First-principles data

crystal; case; method; remark; result
wz-ZnS with a cation-site Ca concentration of 4.17%; zero stress, one Zn46Ca2S48 special quasirandom structure (SQS); r2SCAN+rVV10; not checked against measurements; "unit-cell dimension a 3.820 Å; lattice parameter c 6.252 Å"
polar orthorhombic Hf0.5Zr0.5O2 (space group Pca2_1) with 12.5% of the cations replaced by Al and 6.25% by Mo; zero stress, one Hf13Zr13Al4Mo2O64 special quasirandom structure (SQS); r2SCAN+rVV10; not checked against measurements; "unit-cell dimension a 5.276 Å; b-axis lattice parameter 4.989 Å; lattice parameter c 5.030 Å"
perovskite-phase BaZrO3 with 1 yttrium substituted for zirconium and 1 hydrogen interstitial for every 8 formula units; lowest-energy config. found, stress = 0, SG P1, pseudocubic a ≤ b ≤ c; r2SCAN+rVV10; not checked against measurements; "length of lattice vector a 4.194 Å; unit cell parameter b 4.224 Å; c 4.238 Å; cell volume per formula unit 75.08 Å3; mean metal–anion–metal bridging angle between octahedra 170.4 deg; greatest deviation of any interaxial angle from 90° 0.2 deg"
zb-GaN:Cr with Cr on 4.17% of cation sites; zero stress, one Ga46Cr2N48 special quasirandom structure (SQS); DFT (r2SCAN); not checked against measurements; unit-cell dimension a 4.502 Å